DFT results

Ba3SrSn4O12 (space group Pmmm) by DFT (r2SCAN) -> r2SCAN gap without the coupling 1.70 eV
arsenopyrite-type RuAsS by DFT (r2SCAN) -> r2SCAN gap without the coupling 1.02 eV; vs observed: optical gap 1.2 eV (arsenopyrite type, 298 K, approximate, diffuse reflectance)